r²SCAN gives Y2Au5Al8Si2 (space group Cmmm) a R(450 nm) of 38 %, a R(550 nm) of 41 %, a R(633 nm) of 55 % and a R(650 nm) of 57 %.
r²SCAN gives Sr2TmReO6 (space group Fm-3m) a R(450 nm) of 13 %, a R(550 nm) of 11 %, a R(633 nm) of 9 % and a R(650 nm) of 9 %.
r²SCAN gives Ti6RhAs2 (space group P-62m) a R(450 nm) of 49 %, a R(550 nm) of 54 %, a R(633 nm) of 60 % and a R(650 nm) of 60 %.
r²SCAN predicts that AgZnAl2 (space group C2/m) has a R(450 nm) of 76 %, a R(550 nm) of 74 %, a R(633 nm) of 79 % and a R(650 nm) of 80 %.
r²SCAN predicts that CaMgIr2Ga2 (space group P-3m1) has a R(450 nm) of 55 %, a R(550 nm) of 57 %, a R(633 nm) of 63 % and a R(650 nm) of 64 %.
r²SCAN gives NiAl2Si (space group Pnma) a R(450 nm) of 58 %, a R(550 nm) of 62 %, a R(633 nm) of 62 % and a R(650 nm) of 62 %.
r²SCAN predicts that Y4CuAu3 (space group Pmm2) has a R(450 nm) of 43 %, a R(550 nm) of 61 %, a R(633 nm) of 63 % and a R(650 nm) of 64 %.
r²SCAN predicts that CrCoIr6 (space group P-6m2) has a R(450 nm) of 66 %, a R(550 nm) of 66 %, a R(633 nm) of 66 % and a R(650 nm) of 65 %.
r²SCAN gives Ir6Ga5Al (space group Immm) a R(450 nm) of 44 %, a R(550 nm) of 45 %, a R(633 nm) of 48 % and a R(650 nm) of 48 %.
r²SCAN gives Cu5Zn (space group Amm2) a R(450 nm) of 65 %, a R(550 nm) of 74 %, a R(633 nm) of 79 % and a R(650 nm) of 80 %.
r²SCAN predicts that InTiSe2 (space group P-6m2) has a R(450 nm) of 26 %, a R(550 nm) of 46 %, a R(633 nm) of 44 % and a R(650 nm) of 42 %.
r²SCAN predicts that Ti4InAsN2 (space group P-6m2) has a R(450 nm) of 52 %, a R(550 nm) of 51 %, a R(633 nm) of 54 % and a R(650 nm) of 54 %.
r²SCAN gives SrNi (space group Cmcm) a R(450 nm) of 51 %, a R(550 nm) of 47 %, a R(633 nm) of 46 % and a R(650 nm) of 46 %.
r²SCAN gives Zr2PtAuAl2 (space group P-6m2) a R(450 nm) of 53 %, a R(550 nm) of 52 %, a R(633 nm) of 53 % and a R(650 nm) of 52 %.
r²SCAN predicts that V3W3Ge2 (space group R32) has a R(450 nm) of 58 %, a R(550 nm) of 59 %, a R(633 nm) of 60 % and a R(650 nm) of 60 %.
r²SCAN gives Mn2Co2RhIrAl2 (space group P-4m2) a R(450 nm) of 50 %, a R(550 nm) of 49 %, a R(633 nm) of 47 % and a R(650 nm) of 47 %.
r²SCAN predicts that YPt7Bi2P2 (space group I4/mmm) has a R(450 nm) of 59 %, a R(550 nm) of 60 %, a R(633 nm) of 58 % and a R(650 nm) of 59 %.
r²SCAN gives MgPd4Cu (space group C2/m) a R(450 nm) of 54 %, a R(550 nm) of 58 %, a R(633 nm) of 61 % and a R(650 nm) of 62 %.
r²SCAN gives MoMnIr6 (space group P4/mmm) a R(450 nm) of 68 %, a R(550 nm) of 68 %, a R(633 nm) of 68 % and a R(650 nm) of 68 %.
r²SCAN predicts that TiRhZn6 (space group P-6m2) has a R(450 nm) of 52 %, a R(550 nm) of 49 %, a R(633 nm) of 53 % and a R(650 nm) of 53 %.
r²SCAN predicts that Zr2MoIn (space group P4/mmm) has a R(450 nm) of 59 %, a R(550 nm) of 51 %, a R(633 nm) of 50 % and a R(650 nm) of 50 %.
r²SCAN gives ScIn7 (space group Fm-3m) a R(450 nm) of 79 %, a R(550 nm) of 78 %, a R(633 nm) of 80 % and a R(650 nm) of 80 %.
r²SCAN gives YAu3 (space group Fm-3m) a R(450 nm) of 47 %, a R(550 nm) of 78 %, a R(633 nm) of 85 % and a R(650 nm) of 85 %.
r²SCAN gives PtAuGa4 (space group P4/mmm) a R(450 nm) of 49 %, a R(550 nm) of 57 %, a R(633 nm) of 72 % and a R(650 nm) of 74 %.